| formula | space group | method | remark | B/G | longitudinal wave velocity [km/s] | transverse sound velocity [km/s] | mean sound velocity vm [km/s] | Debye temperature [K] | κL,min [W/m-K] |
|---|---|---|---|---|---|---|---|---|---|
| PdGeTe4 | P2/m | r2SCAN+rVV10 | metallic, and in good metals electrons carry most of the heat | 2.36 | 3.70 | 1.92 | 2.15 | 218 | 0.48 |
| CaInGa | P6̄m2 | r2SCAN | metallic, and in good metals electrons carry most of the heat | 1.23 | 4.47 | 2.79 | 3.08 | 318 | 0.67 |
| V₂CrB₂ | P4/mbm | r2SCAN | metallic, and in good metals electrons carry most of the heat | 1.15 | 9.62 | 6.11 | 6.72 | 947 | 2.7 |
| C5H5BF3NO | P-1 | r2SCAN+rVV10 | - | 2.52 | 3.52 | 1.79 | 2.01 | 283 | 0.88 |
| Ho(SeO3)Cl | Pnma | r2SCAN | - | 1.95 | 3.92 | 2.16 | 2.41 | 272 | 0.66 |
| Sc5Ge2Se2 | Cmce | r2SCAN | metallic, and in good metals electrons carry most of the heat | 1.73 | 5.41 | 3.09 | 3.44 | 378 | 0.88 |
| Ag₂Cu₂O₃ | I4₁/amd | r2SCAN | - | 6.79 | 4.63 | 1.62 | 1.85 | 233 | 0.79 |
| Fe₄CoRh | C2/m | r2SCAN | metallic, and in good metals electrons carry most of the heat | 2.13 | 6.04 | 3.25 | 3.63 | 469 | 1.3 |
| LaScGe | P4/nmm | r2SCAN | metallic, and in good metals electrons carry most of the heat | 1.66 | 4.57 | 2.64 | 2.93 | 295 | 0.63 |
| TaNb₆Al | Pm3̄ | r2SCAN | metallic, and in good metals electrons carry most of the heat | 2.61 | 5.46 | 2.75 | 3.08 | 351 | 0.89 |
| La6AsSe3S2 | C2/m | r2SCAN+rVV10 | metallic, and in good metals electrons carry most of the heat | 1.91 | 4.66 | 2.59 | 2.88 | 285 | 0.60 |
| La6Ir2Te3Se | C2/m | r2SCAN+rVV10 | metallic, and in good metals electrons carry most of the heat | 2.24 | 3.66 | 1.94 | 2.17 | 206 | 0.43 |